Calculated properties

Within PET-MAD-S 1.6 (machine-learned potential), ordered Cd₀.₇₅Hg₀.₂₅Te [P4̄3m, No. 215] is found to have a Debye temperature Θ_D from the average sound velocity of 124.4 K. Within PBE+D3(BJ), the (11-20) surface of SnPbGe2 [P3m1] (6.7 Å film) is found to have a D(E) averaged from about 0.2 eV below to about 0.2 eV above E_F of 0.498 states/eV per atom.